Simulation summary

- C4N4S3(001) slab in Pbcn, orthorhombic: r2SCAN+rVV10 E_surf 0.2 J m-2
- MgNi2O4 in Cccm, orthorhombic: r2SCAN+U modulus of elasticity in shear 93 GPa, E-modulus 231 GPa
- MgPt2Al2 in P-3m1, trigonal: HSE06 total magnetic moment per atom 0.0 μ_B/atom
- Ti5Ge2Ta2N10 in P-3m1, trigonal: r2SCAN formation energy from the elements -1.4 eV/atom
- Ag15Hg2Al15O32 in R-3m, rhombohedral: r2SCAN formation energy from the elements -2.0 eV/atom
- K2Sr8Te9(0001) slab in R-3m, rhombohedral: r2SCAN+rVV10 ionisation potential from a semi-local functional 1.46 eV, electron affinity (semilocal DFT) -0.65 eV
- PtGaSn in F-43m, cubic: r2SCAN formation energy from the elements -0.5 eV/atom
- Li4RhH5 in I4/m, (101) surface: r2SCAN E_surf 0.5 J m-2
- Al5Sb3Te3(210) slab in I2_12_12_1, orthorhombic: r2SCAN+rVV10 ionisation energy 5.3 eV
- GdAg14Cd6GaSn6Te14Se14 in C2, monoclinic: r2SCAN+rVV10 (remark: the magnetic order is undecided) highest magnetic moment on any atom 6.98 μ_B, Js 0.05 T, FM stabilisation energy against the most favourable competing order 0.0 meV per magnetic atom
- Sr2CuNi2V3O12 in C2/c, monoclinic: r2SCAN+U (remark: the magnetic order is undecided) highest magnetic moment on any atom 1.70 μ_B, Js 0.00 T, FM stabilisation energy against the most favourable competing order 0.0 meV per magnetic atom
- Fe2PdAu in P4mm, tetragonal: r2SCAN total magnetic moment per atom 1.6 μ_B/atom
- Li4Bi3SbSe8 in R-3m, rhombohedral: r2SCAN r2SCAN electronic dielectric constant 11.14
- Cu15Sn16I in R-3m, rhombohedral: r2SCAN+rVV10 formation energy from the elements 0.0 eV/atom
- MoIr2 in Cmcm, orthorhombic: r2SCAN calculated band gap Eg 0.0 eV
- Ni2Ga2Si in P3m1, trigonal: revTPSS total magnetic moment per atom 0.0 μ_B/atom
- Ba4Mg2Cd2SbAs3F4 in Cmm2, orthorhombic: r2SCAN ρ 5.38 g cm⁻³, cohesive energy 3.95 eV/atom
- Lu6Zr13N20 in R-3m, rhombohedral: r2SCAN total magnetic moment per atom 0.0 μ_B/atom
- Zr2ZnN(001) slab in C2/m, monoclinic: LDA E_surf 1.7 J m-2
- rhombohedral BaTiO3 in R3m, element: O: r2SCAN, initial state alone mean O 1s core-electron binding energy (CEBE) neglecting final-state effects 526.47 eV, span of 1s core-level energies over all oxygen sites without final-state effects 0.00 eV
- V3O7 in C2/c, monoclinic: HSE06 calculated band gap Eg 1.7 eV
- CaAl2ON2 in Cmc21: HSE06 cell volume per atom 12 Å^3/atom
- Cr2Si(211) slab in I4/mcm, tetragonal: r2SCAN E_surf 1.8 J m-2
- KHf2Ti2N5 in C2/m, monoclinic: PBEsol ρ 8.18 g cm⁻³, energy relative to competing phases 260 meV per atom, D(EF) 0.27 per eV per atom
- LiHCO3 in P-1, triclinic: HSE06 calculated lowest direct bandgap 7.60 eV
- Ca2Bi2O7 in P3_121, trigonal: r2SCAN total magnetic moment per atom 0.0 μ_B/atom
- Tl2ZnO4(100) slab in Fd-3m, cubic: r2SCAN ionisation energy 5.9 eV
- MgWN2 in P63/mmc: HSE06 calculated lowest direct bandgap 2.41 eV, calculated band gap with SOC 1.57 eV
- Sc5SiSe5 in C2/m, monoclinic: r2SCAN+rVV10 bulk modulus B 75 GPa
- MgZr3N4 in Pm-3m, cubic: r2SCAN formation energy from the elements -1.8 eV/atom
- LaAgO2 in R-3m, (01-12) surface, against: InP: HSE06, as a correction to r2SCAN IP_HSE06 5.72 eV, HSE06 electron affinity 1.49 eV
- TaMo7Ge4Si12 in P4/mmm, tetragonal: r2SCAN energy relative to competing phases 49 meV per atom, cohesive energy 5.31 eV/atom, D(EF) 0.12 per eV per atom